Computed values

Calculations on the reaction H* + H* → H2(g) (recombinative desorption) at facing atoms of two dimer rows (Si-H and Ge-H) on otherwise uncovered silicon (001) surface with 2×1 periodicity (2.36 nm² cell) with rev-vdW-DF2//r2SCAN+rVV10 (remark: not checked against measurements; a bare dimer is flat rather than buckled in some state; a state with two lone dangling bonds may have a lower, spin-polarized form) yield a reaction energy (to the separated products) of 0.94 eV.